r2SCAN+rVV10 run on a free-standing (110) film of 5 cation layers cut from polar orthorhombic (Pmn21) HfO2, indexed on a 3.4 × 5.1 × 3.8 Å cell, with 2 × (O replaced by 2 F) on each face per 47 Å² cell (remark: not checked against measurements) finished: surface energy (mean of both faces, relative to the crystal and free HF and H2O at 0 K) = 0.0 J/m2, energy relative to the bulk monoclinic (P21/c) phase and free HF and H2O at 0 K = 103.6 meV per cation, energy of the crystal that it was cut from relative to the bulk monoclinic (P21/c) phase = 109.9 meV per cation, energy change from the bare film (per O replaced by 2 F, taking up HF and giving off H2O, negative if favorable) = -2.447 eV, magnitude of the difference between its faces' vacuum levels = 0.00 eV, change in ionisation energy from the bare film (from the bulk band edge, mean of both faces) = 1.48 eV